Computed values

crystal  symmetry  system  theory  remark  result
NTa  Fm-3m  random substitution of nitrogen by chlorine, 2.9 defects per 100 lattice sites, i.e. 6% of the N sublattice  PBEsol  the perfect host distorts too  density of states at the Fermi level 0.33 states/(eV atom)
AlIr  Pm-3m  antisite mixing between the sublattices, LRO parameter 0.91, ordered = 1, random = 0  r2SCAN on PBEsol geometries  a cell changed shape, which a film might not allow  density of states at the Fermi level 0.24 states/(eV atom); energy per atom relative to the perfect crystal 0.123 eV atom⁻¹
Ir  Fm-3m  freestanding (111) thin film (t = 1.11 nm), 5 atomic planes, ordered array of 7.8 H adatoms per nm² on the upper surface  PBEsol on rescaled r2SCAN geometries  -  Fermi-level DOS normalized per conductor atom 1.01 states/(eV atom)
Rh  Fm-3m  freestanding (100) thin film (t = 3.04 nm), thickness of 16 atomic planes  r2SCAN  -  density of states at the Fermi level 1.29 states/(eV atom)
CoSi$_2$  Fm-3m  freestanding (111) thin film (t = 0.82 nm), 8-layer slab, Si-terminated on both sides, outermost Si–Si interlayer spacing 1.53 Å before relaxation  RPBE on rescaled r2SCAN geometries  -  density of states at the Fermi level 0.291 states/(eV atom)
Cu  Fm-3m  freestanding (110) thin film (t = 2.28 nm), thickness of 18 atomic planes  PBEsol on rescaled r2SCAN geometries  -  density of states at the Fermi level 0.298 states/(eV atom)
Mo  Im-3m  unsupported nanowire of diameter 0.86 nm with its axis along [111], made, 10-atom repeat unit  RPBE on rescaled r2SCAN geometries  functionals differ widely on its moments  density of states at the Fermi level 1.47 states/(eV atom)
amorphous solid WSi$_2$  -  rapidly cooled from the liquid state  r2SCAN on PBEsol geometries  not fully relaxed; a learned potential made the glass  density of states at the Fermi level 0.34 states/(eV atom); energy above the I4/mmm crystal 0.478 eV/atom